Computed values

crystal & space group & theory & mean linear thermal expansion at 300 K by r2SCAN [10⁻⁶/K] & mean linear thermal expansion from 300 to 1000 K by r2SCAN [10⁻⁶/K] & mean Grüneisen parameter at 300 K by r2SCAN & thermal pressure coefficient at 300 K by r2SCAN [MPa/K] & experimental value \\
\hline
Mg4N4Zr & P-1, triclinic & r²SCAN, quasi-harmonic to first order & 8.4 & 10.1 & 1.13 & 2.75 & - \\
MgO (magnesium oxide) & - & r²SCAN, quasi-harmonic to first order & 10.7 & 13.0 & 1.58 & 5.16 & linear thermal expansion coefficient 13.5 10⁻⁶/K (average), Grüneisen parameter 1.5 (rock salt) \\